DFT results

When anti-CdI2-type CTa2 is calculated with MACE-MPA-0 (machine-learned potential), the lowest zone-center optical phonon frequency (negative if imaginary) is 114.0 cm^-1.
When Mg2GeHfO6 [R3, No. 146] is calculated with SevenNet-0+D3(BJ) (machine-learned potential), the lowest zone-center optical phonon frequency (negative if imaginary) is 143.4 cm^-1.
We ran r2SCAN on In3AlGa2As6 (indium aluminum gallium arsenide) [P31m, No. 157] and found that its lowest zone-center optical phonon frequency (negative if imaginary) is 51.54 cm^-1.
We ran WC on Mg2ZrO4 (magnesium zirconium oxide) [Fd-3m, No. 227] and found that its lowest zone-center optical phonon frequency (negative if imaginary) is 154.3 cm^-1.
When hexagonal diamond Si [P63/mmc] (+2.4% uniaxial strain along [1-100]) is calculated with SCC-DFTB (tight binding), the lowest zone-center optical phonon frequency (negative if imaginary) is 124.3 cm^-1.
When intermetallic Hf2Rh [I4/mcm, No. 140] is calculated with PBEsol, the lowest zone-center optical phonon frequency (negative if imaginary) is 72.52 cm^-1.
When AgCuSn [I4mm] is calculated with PET-OMAD-S (machine-learned potential), the lowest zone-center optical phonon frequency (negative if imaginary) is 92.72 cm^-1.
We ran MACE-MPA-0+D3(BJ) (machine-learned potential) on ordered In0.25Ga0.75Se0.5S0.5 [P3m1, No. 156] (uniaxial strain ∥ [1-100]: -1.5%) and found that its lowest zone-center optical phonon frequency (negative if imaginary) is 24.58 cm^-1.
When wurtzite GaAs is calculated with PBEsol, the lowest zone-center optical phonon frequency (negative if imaginary) is 53.76 cm^-1.
When ordered Cd0.5Zn0.5S0.5Se0.5 [P3m1, No. 156] (uniaxial strain ∥ [0001]: +2.4%) is calculated with PET-OMAD-S (machine-learned potential), the lowest zone-center optical phonon frequency (negative if imaginary) is 48.07 cm^-1.
When tetrataenite (FeNi) (under biaxial strain of -1% in the (001) plane) is calculated with PBEsol, the lowest zone-center optical phonon frequency (negative if imaginary) is 211.3 cm^-1.
When a 2D slab of InTe (indium telluride) is calculated with SevenNet-0 (machine-learned potential), the lowest zone-center optical phonon frequency (negative if imaginary) is 21.27 cm^-1.
When wurtzite SiC (+1.5% biaxial strain parallel to (0001), zero out-of-plane strain) is calculated with r2SCAN, the lowest zone-center optical phonon frequency (negative if imaginary) is 270.0 cm^-1.
When intermetallic TiWAl6 [P4/mmm, No. 123] (under biaxial strain of -2.4% in the (001) plane) is calculated with PBE, the lowest zone-center optical phonon frequency (negative if imaginary) is 133.5 cm^-1.
When HfSi5N8 [Pm, No. 6] is calculated with PET-OMat-S (machine-learned potential), the lowest zone-center optical phonon frequency (negative if imaginary) is 40.35 cm^-1.
When SbInSe2Te [R3m] is calculated with PET-OMAD-S+D3(BJ) (machine-learned potential), the lowest zone-center optical phonon frequency (negative if imaginary) is 53.64 cm^-1.